Computed values

HSE06 hybrid DFT predicts that Nb₄AuAlC₂ [P-6m2] (remark: doubtful: it includes the strain energy of another functional's geometry) has a formation energy of -0.60 eV per atom. HSE06 hybrid DFT predicts that Ta₃As [Pm-3n] has a formation energy of -0.29 eV per atom. DFT-LDA predicts that In₅Sn [Cmmm] (remark: doubtful: it includes the strain energy of another functional's geometry) has a formation energy of 0.04 eV per atom. PET-OMat-S (machine-learned potential) gives TaNb₃C₂As₂ [P3m1] a formation energy of -0.63 eV per atom. LAK gives NiCuIn4 [P4/mmm] a formation energy of -0.10 eV per atom. r2SCAN meta-GGA gives WTiSi₂C₄ [P3m1] a formation energy of -0.06 eV per atom. r2SCAN+D3(BJ)-ATM predicts that K₃CuC₄N₄ [R3c] has a formation energy of -0.37 eV per atom. DFT (PBEsol) predicts that Ga₂BiPO₈ [Cmmm] has a formation energy of -1.55 eV per atom.